At the PBE+D3(BJ) level, Ga3AlP4 (Pmm2) (-3% uniaxial strain along [001]) shows a mean electron mass of 0.31 m_e. At the PBE+D3(BJ) level, Sn2SSe3 (P-3m1) (P-3m1 order with 25% unlike pairs) shows a volume of 24.7 Å³/atom. According to DFT-PBEsol, rhombohedral InGa₂AlS₆ (R3) has a density of 4.216 g/cm³, a mean distance to the nearest neighbour of 2.400 Å, a lattice constant a of 6.210 Å, a lattice constant c of 16.76 Å and a mean distance from the S site to its first shell of neighbours of 2.459 Å. At the PBE+D3(BJ) level, orthorhombic Sn₂S₃Se (Imm2) (under biaxial strain of +1.5% in the (001) plane) shows a calculated smallest direct gap of 0.631 eV.